{"formula": "La2TaON3", "sg": "I4mm", "xc": "DFT-r2SCAN", "static dielectric constant κ": 75.1}